First-principles data

| Formula | Space group | Case | Functional | Remark | Result |
|---|---|---|---|---|---|
| hexagonal KYO2 | P6_3/mmc, No. 194 | - | HSE | - | volume 16.0 Å³/atom |
| rhombohedral Al3Ga2N4As | R3m, No. 160 | - | r²SCAN | - | lowest optical phonon at the zone centre (negative if imaginary) 39.44 cm⁻¹ |
| rhombohedral Cd5SSe3Te | R3m, No. 160 | uniaxially strained by -1.2% along [11-20] | Stillinger-Weber (force field) | without LO-TO splitting | highest zone-center phonon 354 cm-1 |
| cubic MgZrIrRh | F-43m, No. 216 | cell parameters taken from MgTiIrRh | HSE | - | calculated band gap 0.00 eV |
| monoclinic Li2AlCoO4 | P2/m, No. 10 | - | r²SCAN | without LO-TO splitting | highest zone-center phonon 671 cm-1 |
| monoclinic Mg3Zn2STe4 | Cm, No. 8 | - | HSE | - | electron effective mass 0.17 m_e |
| cubic Ni3AgN | Pm-3m, No. 221 | biaxially strained by +1.5% in the (001) plane | r²SCAN | - | density 8.926 g/cm³; mean distance to the nearest neighbour 2.055 Å; shortest distance from Ag to its first shell of neighbours 2.684 Å; longest distance from Ag to its first shell of neighbours 2.721 Å; strain normal to the (001) plane -1.306 % |
| Li2CrOBr5 | Cm | - | revPBE0 | doubtful: it relaxed to a cell whose proportions differ from the given one's by over 8% | magnetic moment 0.11 μB/atom |